DFT results

TiNiSi2 [Pmn21], (100) surface, 3.8 Å film by DFT (LDA) -> surface energy σ 1.85 J m⁻²
monoclinic Co2GeSi [P21], (001)-oriented surface, slab thickness = 4.5 Å by DFT-r2SCAN -> work function Φ 4.64 eV
anti-ThCr2Si2-type La2BiO2, neutral vacant Bi site, 25-atom supercell, elemental reference states by AM05 (remark: doubtful: it includes the strain energy of another functional's geometry) -> formation energy E_f 1.53 eV
orthorhombic GeSe, 2D form, 3L by rev-vdW-DF2 (remark: doubtful) -> cleaving energy 0.46 J m⁻²
BeCl2 [P-3m1] by HSE06@PBE -> calculated direct band gap 7.677 eV
hexagonal NbSSe [P-6m2], neutral S on the Se site, simulation box of 24 atoms by PBE+D3(BJ) -> average outward relaxation of the first-neighbor shell around the defect -0.035 Å, greatest distance moved by any host atom 0.035 Å
tetragonal Sc3AlN4 [I4/mmm], In-for-Al substitution, 1 out of 4 by PET-MAD-S 1.6 (machine-learned potential) -> substitutional energy 2.50 eV
orthorhombic HfZr3O8 [Pmm2], Nb-for-Zr substitution (site 2 of 2), 1 out of 6 by SCAN -> calculated largest spacing between adjacent energy levels near the Fermi level 3.298 eV, calculated energy separation between the highest filled and lowest empty states 0.388 eV